Calculated properties

With BEEF-vdW, we obtain for a nanosheet of Sn2Se3Te (space group No. 31) (1L) a ΔH_f of -0.20 eV/atom.
With DFT-r2SCAN, we obtain for the yttrium titanium oxide YTiO3 (space group No. 161) a ΔH_f of -3.49 eV/atom.
With r2SCAN+D3(BJ)-ATM, we obtain for Sr2Pd3CuZn4 intermetallic (space group No. 115) a ΔH_f of -0.46 eV/atom.
With DFT-r2SCAN, we obtain for Sc2Ir3Ga intermetallic (space group No. 164) a ΔH_f of -0.95 eV/atom.
With vdW-DF3-opt2, we obtain for Ti5Pt3 intermetallic (space group No. 65) (remark: doubtful: it includes the strain energy of another functional's geometry) a ΔH_f of -0.73 eV/atom.
With DFT-r2SCAN, we obtain for RhAsTe (space group No. 198) a ΔH_f of -0.56 eV/atom.
With DFT-r2SCAN, we obtain for Cs2TeCl4Br2 (space group No. 139) a ΔH_f of -1.48 eV/atom.
With DFT-r2SCAN, we obtain for GaTa4Te2Se2S4 (space group No. 44) a ΔH_f of -0.93 eV/atom.
With DFT (LDA), we obtain for the rubidium rhodium fluoride Rb3RhF6 (space group No. 164) (remark: doubtful: it includes the strain energy of another functional's geometry) a ΔH_f of -2.46 eV/atom.
Calculations on the barium strontium zirconium oxide Ba3Sr3ZrO8 (space group No. 12) with DFT (LDA) (remark: doubtful: it includes the strain energy of another functional's geometry) yield a ΔH_f of -3.11 eV/atom.
Calculations on the molybdenum rhodium phosphide MoRhP (space group No. 62) with SG4 (remark: doubtful: it includes the strain energy of another functional's geometry) yield a ΔH_f of -0.73 eV/atom.
Calculations on Nb6PtGa intermetallic (space group No. 139) with SG4 (remark: doubtful: it includes the strain energy of another functional's geometry) yield a ΔH_f of -0.26 eV/atom.
Calculations on the titanium rhodium silicide Ti2Rh5Si (space group No. 55) with DFT-r2SCAN yield a ΔH_f of -0.95 eV/atom.
Calculations on SrAu2AgAl2 intermetallic (space group No. 164) with DFT-r2SCAN yield a ΔH_f of -0.56 eV/atom.
With MS-PBEl, we obtain for RbClF (space group I4/mmm) (remark: doubtful: it includes the strain energy of another functional's geometry) a ΔH_f of -1.76 eV/atom.
With SevenNet-0+D3(BJ) (machine-learned potential), we obtain for ZnMgSiO4 (space group No. 8) a ΔH_f of -2.33 eV/atom.
With DFT-PBEsol, we obtain for In2Ni4Ti3ZrSb2 (space group No. 5) a ΔH_f of -0.55 eV/atom.
With r2SCAN+rVV10+SOC, we obtain for ScPt4Al3 (space group R-3m) (remark: doubtful: it includes the strain energy of another functional's geometry) a ΔH_f of -1.07 eV/atom.
With DFT-PBEsol, we obtain for RuAl2 (space group I4/mmm) a ΔH_f of -0.66 eV/atom.
With PET-MAD-S 1.6 (machine-learned potential), we obtain for the copper cadmium aluminum sulfide CuCd2AlS4 (space group No. 82) a ΔH_f of -0.91 eV/atom.
Calculations on the calcium yttrium selenide CaY2Se4 (space group No. 74) with DFT-r2SCAN yield a ΔH_f of -2.23 eV/atom.
With MACE-MPA-0 (machine-learned potential), we obtain for GdBiO3 (space group Cm) a ΔH_f of -2.47 eV/atom.
With DFT-r2SCAN, we obtain for the sodium silver fluoride NaAgF2 (space group No. 12) a ΔH_f of -2.03 eV/atom.
Calculations on ScHfCoZn intermetallic (space group No. 99) with DFT-HSE06 (remark: doubtful: it includes the strain energy of another functional's geometry) yield a ΔH_f of -0.43 eV/atom.
With rSCAN, we obtain for Cd6S2Se3Te (space group No. 157) (remark: doubtful: it includes the strain energy of another functional's geometry) a ΔH_f of -0.72 eV/atom.
Calculations on the hafnium tantalum chromium nitride HfTaCrN3 (space group No. 12) with DFT-HSE06 (remark: doubtful) yield a ΔH_f of -1.13 eV/atom.
With DFT-PBEsol, we obtain for Zr3SeS (space group No. 63) a ΔH_f of -1.22 eV/atom.
With DFT (LDA), we obtain for AgPtCu10 intermetallic (space group No. 139) (remark: doubtful: it includes the strain energy of another functional's geometry) a ΔH_f of 0.02 eV/atom.
Calculations on Cu2Ge3O8 (space group C2/m) with DFT-PBEsol (remark: not the ground state) yield a ΔH_f of -1.30 eV/atom.
With DFT-PBEsol, we obtain for Na2RbAsCl6 (space group No. 148) a ΔH_f of -1.45 eV/atom.
With SevenNet-0 (machine-learned potential), we obtain for the scandium indium selenide ScInSe2 (space group No. 160) a ΔH_f of -1.19 eV/atom.
Calculations on PtHf2S4Se2 (space group No. 156) with r2SCAN+D3(BJ) yield a ΔH_f of -1.36 eV/atom.